DFT results

compound & case & theory & remark & nearest Si neighbour distance from the Al solute [Å] & nearest W neighbour distance from the Al solute [Å] & nearest C neighbour distance from the Al solute [Å] & Bader charge of solute Al [e] & volume of the Voronoi polyhedron around the Al solute [Å^3] \\
\hline
Al substituting for W at the coincidence interface of tetragonal WSi2(110) with Si-terminated 3C-SiC(111) & most stable site, one solute atom per 0.71 nm², matched at 4:9 surface cells, rotated by 0.2°, SiC strained by -1.7% and -2.5% & r2SCAN meta-GGA & an idealized interface, with no sites tried inside the SiC & 2.59 & 3.13 & 3.25 & 1.78 & 15.1 \\